rSCAN gives a sheet of HfSSe an effective mass of electrons of 0.42 m0.

DFT (PBEsol) gives monoclinic YGaAl$_2$N$_4$ (space group P2/m) an effective mass of electrons of 0.27 m0.

DFT (PBE) gives hexagonal KSrCO$_3$F (space group P$\bar{6}$m2) (+2% isotropic strain within the (0001) plane) an effective mass of electrons of 0.61 m0.

DFT (PBE) predicts that monoclinic ScYTa$_2$O$_8$ (space group C2) (remark: doubtful) has an effective mass of electrons of 1.41 m0.

RPBE predicts that monoclinic MgGeN$_2$ (space group P2$_1$/c) (-1% isotropic strain within the (010) plane) has an effective mass of electrons of 0.24 m0.

mBJ gives monoclinic BeCd$_2$ZnSe$_4$ (space group Pm) an effective mass of electrons of 0.20 m0.

GLLB-SC predicts that monoclinic Ge$_2$SSe (space group P2$_1$/m) (uniaxially strained by -2.4% along [100]) has an effective mass of electrons of 0.27 m0.

r2SCAN meta-GGA predicts that Sb2WO6 (space group Aea2) (remark: doubtful) has an effective mass of electrons of 1.45 m0.

optB88-vdW predicts that tetragonal Ba$_2$ZrTiO$_6$ (space group P4/mmm) (uniaxially strained by +3% along [110]) (remark: doubtful) has an effective mass of electrons of 0.71 m0.

r2SCAN meta-GGA gives rhombohedral MgZnSe$_2$ (space group R3m) an effective mass of electrons of 0.16 m0.

DFT (PBEsol) gives YNbO4 (space group P-4m2) (at 4 GPa) (remark: doubtful) an effective mass of electrons of 0.59 m0.

PBEsol+D3 gives Ca2ZnO2Cl2 (space group I4/mmm) (at 15 GPa) an effective mass of electrons of 0.61 m0.

DFT (PBEsol) gives Pb2TiSnO6 (space group I4/m) an effective mass of electrons of 0.33 m0.

DFT (PBEsol) predicts that hexagonal CO$_2$ (space group P6$_2$22) (at 3 GPa) has an effective mass of electrons of 1.15 m0.

WC predicts that rhombohedral InScN$_2$ (space group R3m) has an effective mass of electrons of 0.20 m0.

TPSS gives monoclinic Mg$_5$Zn$_2$O$_7$ (space group C2/m) (+3% isotropic strain within the (100) plane) an effective mass of electrons of 0.27 m0.

DFT (PBEsol) gives Sr2ZrTiO6 (space group P4/mmm) an effective mass of electrons of 0.61 m0.

DFT (PBEsol) gives TiWO5 (space group I4mm) (remark: doubtful) an effective mass of electrons of 0.37 m0.

GLLB-SC predicts that SnGeO4 (space group I41/a) has an effective mass of electrons of 0.23 m0.

DFT-LDA gives monoclinic GeSiN$_2$O (space group Cm) (-1% isotropic strain within the (001) plane) an effective mass of electrons of 0.46 m0.

DFT (PBE) gives trigonal LaLuO$_3$ (space group P3m1) (remark: doubtful) an effective mass of electrons of 1.30 m0.

PW91 gives monoclinic InAl$_3$O$_6$ (space group Cm) (+1% isotropic strain within the (001) plane) an effective mass of electrons of 0.33 m0.

revPBE gives cubic TlCu$_3$HfSe$_4$ (space group P$\bar{4}$3m) (remark: doubtful) an effective mass of electrons of 0.50 m0.

DFT-LDA gives orthorhombic GeS (space group Pnma) (uniaxially strained by -2% along [001]) an effective mass of electrons of 0.19 m0.